Simulation summary

| compound | system | theory | remark | ¹⁷O C_Q [MHz] |
|---|---|---|---|---|
| amorphous In₂O₃ (a-In₂O₃) | O atom (bonded to 4 In at 2.13 to 2.51 Å), defect-free, quenched sample 7 | r2SCAN with semicore states | such values missed their lab check; a learned potential made the glass | 3.24 |
| amorphous indium gallium zinc oxide with an atomic ratio of In:Ga:Zn = 1:1:4 | O atom (bonded to 1 In and 3 Zn; 3.81 Å from the defect) at interstitial H (charge -1; as H on metal; nearest metals Zn at 1.9 Å, In at 1.9 Å, Zn at 2.2 Å, Zn at 2.5 Å and Zn at 3.2 Å) | LAK on r2SCAN geometries | such values missed their lab check; a learned potential made the glass; usually not the lowest form at this charge; includes a lasting rearrangement of the glass | -2.31 |